Within r2SCAN, orthorhombic Y<sub>2</sub>In<sub>5</sub>Ge (space group Pmmm) is found to have a width of the hyperbolic region of 0.00 eV and an average interband ε₂ between 800 and 2500 nm of 51.